DFT results

## orthorhombic CoBaO2Cl in Cmcm, no. 63
r2SCAN+U shifted to the HSE06 gap results
refractive index at long wavelengths: 1.83
electronic permittivity: 3.36
refractive index at 589 nm: 1.88
birefringence at long wavelengths: 0.276
birefringence at 589 nm: 0.319
Abbe number: 24